crystal, symmetry, system, functional, result, expt.
RbLi2SbS4, I-42m, -, DFT-r2SCAN, ρ 2.88 g/cm³; ΔE vs. competing phases 8 meV/atom; E_coh 3.30 eV per atom, -
InIr₃Ba₂, #166, -, DFT-r2SCAN, enthalpy of formation -0.2 eV per atom, -
W₉Ce₂O₂₇, #148, -, DFT-r2SCAN, ρ 7.70 g/cm³; ΔE vs. competing phases -5 meV/atom; E_coh 6.63 eV per atom; DOS at EF 0.21 per eV per atom, -
ZrTe₃I₂O₁₈, #147, -, DFT-r2SCAN, enthalpy of formation -0.9 eV per atom, -
hexagonal Laves phase Al₂Zr, -, -, "r2SCAN, from the elastic constants", compressional wave speed in the polycrystal 7.46 km s⁻¹; shear-wave speed in the polycrystal 4.66 km s⁻¹; elastic Debye temperature 588 K, -
LiCuS, F-43m, -, DFT-PBE, volume per atom 14 Å³ per atom, -
Y₂O₂S, #194, -, DFT-r2SCAN, net spin moment 0.0 μB per atom, -
Co₃ScB₂, #191, "double counting: fixed, kelvin: 600", PBEsol+DMFT at 600 K with a fixed double counting, "percentage of magnetic-ion-derived states at the poorer edge of the DMFT gap Eg, reported as 0 if Eg is zero or set by a wide band 0.0 %", -
Ca3Mn2Ni7, R3m, -, DFT-r2SCAN, net spin moment 0.8 μB per atom, -
MgTh₂C₂Cl₂, #166, -, r2SCAN+rVV10, bulk elastic modulus 47 GPa, -
Co₃Mn₃Ge₂S, #189, -, DFT-PBE, ρ 7.77 g/cm³; ΔE vs. competing phases 102 meV/atom; E_coh 4.35 eV per atom; DOS at EF 0.64 per eV per atom, -
LuBr2Cl, C2/m, -, HSE06+D3, calculated direct band gap 5.17 eV; ρ 4.95 g/cm³; ΔE vs. competing phases 5 meV/atom, -
Mg(OH)₂·H₂O, #5, -, DFT-HSE06, calculated band gap 5.1 eV, -
GaLiH₄, #9, -, DFT-r2SCAN, bulk elastic modulus 6 GPa, -
Al3RhO6, R-3, -, r2SCAN+rVV10, volume per atom 9 Å³ per atom, -
Gd2Th3C, R-3m, -, DFT-r2SCAN, max. atomic moment 7.61 Bohr magnetons; magnetic polarization J 0.00 T; magnitude of the spin polarization at the Fermi level 0.0 %; energy gain of the FM state over the most stable alternative spin configuration -12 meV per magnetic atom, -
SnMnCa₂O₆, #14, -, r2SCAN+U, enthalpy of formation -2.5 eV per atom, -
ScCuSrSe₃, #63, -, DFT-HSE06, calculated direct band gap 1.84 eV; ρ 5.26 g/cm³; ΔE vs. competing phases -33 meV/atom, -
AlMg₂B₂, #166, -, DFT-r2SCAN, volume per atom 13 Å³ per atom, -
RhCa₂H₅, #129, -, DFT-r2SCAN, ρ 3.35 g/cm³; ΔE vs. competing phases -12 meV/atom; E_coh 3.34 eV per atom, "RhCa2H5 (fluorite-type metal lattice, Fm-3m): density 3.4 g/cm³"
SnSb₂Te₄, #166, -, r2SCAN+rVV10, ρ 6.37 g/cm³; ΔE vs. competing phases 0 meV/atom; E_coh 2.90 eV per atom, "density 6.493 g/cm³ (trigonal, calculated from lattice parameters)"
SnCdSeBr₂, #63, -, DFT-r2SCAN, electronic dielectric permittivity εel (r2SCAN meta-GGA) 6.08, -
MnBaCl₆, #148, -, DFT-PBE, calculated band gap 1.3 eV, -
CoMnH, #123, -, DFT-PBE, max. atomic moment 2.29 Bohr magnetons; magnetic polarization J 0.20 T; magnitude of the spin polarization at the Fermi level 19 %; energy gain of the FM state over the most stable alternative spin configuration -56 meV per magnetic atom, -